DFT results

[RPBE on rescaled r2SCAN geometries] gold (Fm-3m), F interstitial (F_i), 1 bar F2 atmosphere, in the absence of compound formation (remark: not checked against measurements): base-10 logarithm of the solid solubility of fluorine at 100 °C in atoms per matrix atom = -6.7, base-10 logarithm of the solid solubility of fluorine at 400 °C in atoms per matrix atom = -5.4, base-10 logarithm of the solid solubility of fluorine at 800 °C in atoms per matrix atom = -4.7